Simulation summary

Formula; System; Theory; Remark; Result
otherwise H-covered Si(001)-2×1; "reaction SiH2CH3* + H* → SiH2* + CH4(g) (elimination from an adsorbed fragment; the group's CH3 leaves with the other site's H) at neighbouring atoms of two dimers in one row (Si-SiH2CH3 and Si-H), 2.36 nm² cell"; RPBE//r2SCAN+rVV10; not checked against measurements; activation barrier 2.93 eV
dried amorphous SiO2 with 1.4 × 10¹⁴ free OH/cm² and strained, exposed surface Si; reaction Si2H6 → SiH2(SiH3)* + H* (opening one of the surface's Si-O bonds), 1.45 nm² cell; optB88-vdW//r2SCAN+rVV10; "r2SCAN+rVV10 missed its lab check on barriers; a lower, reacted state exists; one patch of a glass that a learned potential made; the slab has a lower form"; activation barrier (from the adsorbed state) 0.45 eV